formula & space group & functional & E$_{form}$ [eV per atom] \\
\hline
KFe$_2$Mo$_2$O$_{10}$H$_3$ & C2/m & r²SCAN+U & -1.73 \\
Ho$_2$Zn(SO$_4$)$_2$(TeO$_3$)$_2$ & P-1 & r2SCAN & -2.09 \\
thortveitite-type Cd$_2$As$_2$O$_7$ & - & r2SCAN & -1.42 \\
SrGa2S4 & Cccm & r2SCAN & -1.36 \\